Calculated properties

With HSE06, we obtain for C on O's site in monoclinic HfO2 (P21/c) (charge -1, spin 1/2, on the O site with 4 Hf at a mean 2.20 Å, about C1 symmetry, nucleus: O with 3 Hf at 2.04 to 2.15 Å, 2.91 Å from the atom with the most spin) (remark: this charge is never the stable one) a ¹⁷O A-tensor eigenvalue of smallest magnitude of -4.35 MHz, a principal component of A(¹⁷O) with the second-largest magnitude of -4.46 MHz, a ¹⁷O HFC principal value Aii (greatest in magnitude) of -16.8 MHz and a core contribution to the ¹⁷O Fermi contact term of 3.21 MHz.
Calculations on a P–vacancy defect pair (P_Si–v_Si) in quartz (silica) (#154) (charge 0, spin 1/2, about C1 symmetry, nucleus: O with 1 O at 1.33 Å, part of the defect and with the most spin) with HSE06 yield a ¹⁷O A-tensor eigenvalue of smallest magnitude of 75.9 MHz, a principal component of A(¹⁷O) with the second-largest magnitude of 77.5 MHz, a ¹⁷O HFC principal value Aii (greatest in magnitude) of -290 MHz and a core contribution to the ¹⁷O Fermi contact term of 102 MHz.
Calculations on Si on Hf's site in HfSiO4 (I41/amd) (charge +2, spin 1, about C1 symmetry, nucleus: O with 1 Si at 1.64 Å and 2 Hf at 2.15 to 2.23 Å, 4.46 Å from the atom with the most spin) with HSE06 (remark: a lower, rearranged state exists) yield a ¹⁷O A-tensor eigenvalue of smallest magnitude of 0.03 MHz, a principal component of A(¹⁷O) with the second-largest magnitude of 0.27 MHz, a ¹⁷O HFC principal value Aii (greatest in magnitude) of -27.1 MHz and a core contribution to the ¹⁷O Fermi contact term of 7.53 MHz.
Calculations on an O–O defect pair (O_i–O_i) in alpha-alumina (charge -1, spin 1/2, about C1 symmetry, nucleus: O with 3 Al at 1.85 to 1.91 Å and 1 O at 1.90 Å, part of the defect and with the most spin) with HSE06 (remark: this charge is never the stable one) yield a ¹⁷O A-tensor eigenvalue of smallest magnitude of 40.7 MHz, a principal component of A(¹⁷O) with the second-largest magnitude of 40.7 MHz, a ¹⁷O HFC principal value Aii (greatest in magnitude) of -209 MHz and a core contribution to the ¹⁷O Fermi contact term of 70.6 MHz.